DFT results

Cd4 S4 Se1 Zn1 (R3m) by DFT-PBEsol => hole mass (harmonic mean over directions) 0.266 m_e
Sr4Sb2S (I4/mmm) by DFT (LDA) => hole mass (harmonic mean over directions) 0.290 m_e
monoclinic zirconia (P2₁/c), -3% uniaxial strain along [001] by DFT-PBEsol (remark: doubtful) => hole mass (harmonic mean over directions) 1.785 m_e
CoAsO4 (Pnc2) by DFT-r2SCAN (remark: doubtful) => hole mass (harmonic mean over directions) 2.770 m_e